Calculated properties

According to DFT-PBEsol, monoclinic ZrPd₂NiSi₄ (zirconium palladium nickel silicide) (space group Pm) ((100) in-plane biaxial strain of +0.75%) has a DOS near EF (about ±0.2 eV) of 0.372 states/eV per atom, an E(ε) − E(0) of 0.899 meV per atom and a mean in-plane normal stress in the tension-positive convention of 1.361 GPa.
At the hybrid DFT (HSE06) level, monoclinic Mn₃FeB₃C (space group Pm) ((001) in-plane biaxial strain of +2.4%) (remark: doubtful: it relaxed to a cell whose proportions differ from the given one's by over 8%) shows a DOS near EF (about ±0.2 eV) of 0.226 states/eV per atom, a degree of spin polarisation around EF of -17.20 %, a largest atomic spin magnetic moment of 3.508 μB, an E(ε) − E(0) of 12.28 meV per atom and a mean in-plane normal stress in the tension-positive convention of 8.727 GPa.
At the MS-PBEl level, Zr4P3O (space group Cmmm) shows a DOS near EF (about ±0.2 eV) of 0.519 states/eV per atom.
According to hybrid DFT (HSE06), orthorhombic Sc₃ZnO (scandium zinc oxide) (space group Cmcm) has a DOS near EF (about ±0.2 eV) of 0.325 states/eV per atom.
At the hybrid DFT (HSE06) level, rhombohedral MgLa₄Ag₂Zn intermetallic (space group R-3m) (uniaxially strained by +1% along [0001]) shows a DOS near EF (about ±0.2 eV) of 0.929 states/eV per atom, an E(ε) − E(0) of 0.582 meV per atom and a tension-positive uniaxial stress of 0.648 GPa.
At the DFT-PBEsol level, hcp Sn (space group P63/mmc) shows a DOS near EF (about ±0.2 eV) of 0.508 states/eV per atom and a relative energy vs. the I4/mmm polymorph of 5.70 meV per atom.
At the MS1 level, tetragonal HfMn₂As₂ (hafnium manganese arsenide) (space group I4/mmm) ((110) in-plane biaxial strain of -1%) shows a DOS near EF (about ±0.2 eV) of 0.676 states/eV per atom.
According to r2SCAN+rVV10, rhombohedral HfTi₂Cr₂N₅ (hafnium titanium chromium nitride) (space group R3m) (+2.4% (0001) biaxial strain, out-of-plane dimension fixed) has a DOS near EF (about ±0.2 eV) of 0.277 states/eV per atom, a degree of spin polarisation around EF of -6.85 % and a largest atomic spin magnetic moment of 2.587 μB.